Computed values

[ωB97M-V//r2SCAN+rVV10] Si(100)-(2×1):H with one H on each dimer atom, etch step (*Ge)(*Si)(*SiH)SiF + HF(g) + H2O(g) → (*Si)(*SiH)SiF2 + *GeH + H2O(g) (HF breaking the Si-Ge back bond, with H2O as the proton's relay; Ge in place of one of the site's Si neighbours), cell area 1.18 nm² (remark: r2SCAN+rVV10 missed its lab check on barriers; a higher saddle may lie on the way; the saddle covers only a later part of the step; the saddle covers only part of the step): reverse reaction barrier with the products still adsorbed = 1.50 eV
[DFT (r2SCAN)] a-InGaZnO₄ obtained at a quenching rate of 3 K ps⁻¹, O atom (bonded to 3 In and 1 Zn; 3.46 Å from the defect) at an O vacancy (charge 0; the missing O was bonded to 1 In, 1 Ga and 2 Zn; nearest metals Ga at 1.6 Å, Zn at 1.9 Å, Zn at 2.5 Å, In at 2.5 Å and Ga at 3.5 Å) (remark: not checked against measurements; a learned potential made the glass; with the core hole its sign may differ): O 1s XPS binding energy shift (initial-state approximation) referenced to the mean of all O sites in the defect-free film = -0.06 eV, initial-state chemical shift of the O 1s XPS binding energy from the same atom's defect-free value = 0.12 eV
[r2SCAN+rVV10] H₁₂Si₁₀₈ model of a-Si:H with 10% H, reaction Si-Si + H2 → Si-H + H-Si of one molecule with one Si-Si bond, at one 2.34 Å bond selected for its low-energy transition state, attacked Si coordinated to 4 Si, leaving Si to 4 Si at 93°, 104° and 139° to that bond (remark: a learned potential made the glass; other bonds change too; some cells of the glass have a lower form; the highest of 3 saddles; rough, as the saddle's unstable mode wasn't resolved): ZPE correction to the barrier measured from the separated reactants (free gas and empty glass) = 0.03 eV
[r2SCAN+rVV10 with HSE06 band edges] cristobalite-like germanium diselenide in I4̄2d, B interstitial (remark: a lower state may be missing): ZPL (h⁺ capture at q = -1) = 1.34 eV, relaxation energy E_rel (hole capture, initial charge -1) = 0.38 eV, ⟨ħω⟩ (h⁺ capture, initial q = -1) = 21 meV, Huang–Rhys factor (lower bound) for hole capture in the -1 charge state = 17.7, classical energy barrier for hole capture by multiphonon emission at charge -1 = 0.61 eV, PL band width W(300 K) for hole capture by the -1 state = 0.34 eV
[ωB97M-V//r2SCAN+rVV10] SiMe2(NMe2)2 adsorbed on α-quartz SiO2(0001) with 9.7 geminal silanols per nm², molecular adsorption, coverage 0.70 nm⁻² (remark: the same calculation in r2SCAN+rVV10 missed its lab check): Ead (negative values indicate attraction to the surface) = -0.68 eV
[DFT (r2SCAN)] amorphous indium gallium zinc oxide with an atomic ratio of In:Ga:Zn = 4:1:1, In atom (bonded to 6 O; 3.64 Å from the defect) at interstitial H (charge -1; as a hydroxyl; nearest metals Ga at 2.4 Å, In at 2.6 Å, In at 2.7 Å, In at 2.8 Å and In at 3.2 Å) (remark: not checked against measurements; a learned potential made the glass; metals trap two of the electrons, and in HSE06 such forms are almost never as stable as charge +1; includes a lasting rearrangement of the glass; without the cell's charged background, about 0.2 eV higher per unit of positive charge; with the core hole its sign may differ): In 1s XPS binding energy shift (initial-state approximation) referenced to the mean of all In sites in the defect-free film = -0.31 eV, initial-state chemical shift of the In 1s XPS binding energy from the same atom's defect-free value = -0.11 eV
[transition-state theory on HSE06-D3(BJ)//r2SCAN+rVV10] amorphous Al₂O₃ surface with an OH density of 7.2 nm⁻², reaction C11H19O2* + H* → Hthd at a full inhibitor layer of 2,2,6,6-tetramethyl-3,5-heptanedione (enol) (bound by Hthd + OH* → C11H19O2* + H2O; 1.8 per nm²), supercell area of 1.11 nm² (remark: r2SCAN+rVV10 missed its lab check on layers' densities and losses; crowded by its periodic images; one patch of a glass that a learned potential made; the slab has a lower form): Arrhenius activation energy of the forward reaction at 250 °C = 1.42 eV, log10 of the forward rate coefficient in s⁻¹ at 250 °C = -0.6, log10 kr (reverse reaction, kr in s⁻¹) at 250 °C = 12.4
[HSE06//r2SCAN+rVV10] initially bare m-ZrO₂(1̄11) at an oxygen replacement density of 3.0 nm⁻², with 2 F taking the place of each O, cell area 1.33 nm²: HOMO level of the slab relative to vacuum = -8.14 eV, E_CBM − E_vac of the slab = -2.98 eV
[transition-state theory on PBE0-D3(BJ)] gas-phase reaction Sn(vinyl)Cl3 → SnHCl3 + C2H2 (remark: not checked against measurements): log10 k∞ (s⁻¹) at 200 °C = -25.9, log10 k∞ (s⁻¹) at 300 °C = -19.0, log10 k∞ (s⁻¹) at 400 °C = -14.1
[PBEsol (partly with r2SCAN force constants) + T-matrix and Boltzmann transport] β-silicon nitride in P6₃/m, Li on the Si site, BTE-RTA, T = 300 K, q = -3, n_def = 1e20 cm⁻³, carrier-phonon scattering not included (remark: the same calculation in r2SCAN missed its lab check on dopants that give free carriers; the defect's scattering is probably a little low; this method makes the pure crystal's conductivity far too high): frequency below which phonons carry 50% of the heat = 3.3 THz, mean free path below which phonons carry 50% of the heat = 310 nm
[r2SCAN+rVV10] tetragonal (P42/nmc) HfO2 with N on 3.12% of the anion sites and compensating vacancies on 1.56% of the O sites, stress-free, Hf32O61N2 cell (remark: not checked against measurements; the tetragonal cell is distorted, and is tetragonal only on average): smallest pseudocubic lattice constant = 5.056 Å, intermediate pseudo-cubic cell parameter = 5.070 Å, longest pseudocubic lattice parameter = 5.153 Å
[DFT (r2SCAN)] amorphous indium gallium zinc oxide with an atomic ratio of In:Ga:Zn = 1:2:1, Ga atom (bonded to 4 O; to 5 O without the defect; 2.12 Å from the defect) at an O vacancy (charge +2; the missing O was bonded to 3 Ga; nearest metals Ga at 2.0 Å, Ga at 2.1 Å, Ga at 2.2 Å, Zn at 2.7 Å and Zn at 3.1 Å) (remark: such values missed their lab check; a learned potential made the glass; the sign means little, as η is near 1): ⁷¹Ga C_Q = 18.6 MHz, electric-field-gradient (EFG) asymmetry η = 0.93
[transition-state theory on rev-vdW-DF2//r2SCAN+rVV10] bare Mo(110) slab, reaction Ru(tmm)(CO)3 → Ru(tmm)(CO)3* (between the inhibitors; Ru(tmm)(CO)3 = tricarbonyl(trimethylenemethane)ruthenium) at a full inhibitor layer of (dimethylamino)trimethylsilane (bound by SiMe3(NMe2) → SiC5H14N* + ½ H2; 2.0 per nm²), 1.54 nm² periodic slab, gas held at 10 Pa (remark: not checked against measurements; from a constrained structure, not a true saddle; the inhibitors move aside, over an unknown barrier; the top may be a constrained point on the way into the layer; with estimated vibrations): log10 kr (reverse reaction, kr in s⁻¹) at 250 °C = -32.8, log10 of the reaction probability at 250 °C = -10.2
[HISS] monoclinic hafnium oxide in P2₁/c, Mg on the Hf site, N↑ − N↓ equivalent to 1 μB at q = -1 and 0 μB at q = -2 (remark: one charge is never the lowest (negative U); the carrier changes its orbital on the way; the host also self-traps holes; from an extrapolated curve; such barriers missed their lab check, and real ones can be far lower): classical barrier for hole capture at charge state -2 (configuration-coordinate diagram) = 0.00 eV
[r2SCAN-D4/SMD//B3LYP-D4 with no outer waters] FeF₂(H₂O)₄(aq) + F⁻ = FeF₃(H₂O)₂⁻ + 2 H₂O (remark: the same calculation in ωB97M-V/SMD missed its lab check; the method's mean absolute error on like measurements is 8.8 log units): binding constant expressed as log10 K at 25 °C = 8.1
[ωB97M-V//ωB97X-D3(BJ)] dissociative ionization of gaseous RhS₂ into RhS + S⁺ + 2 e⁻ by electron impact (remark: not checked against measurements; a ground state's spin is unsure; a species has a lower, rearranged form): thermochemical threshold Eth(0 K) = 13.25 eV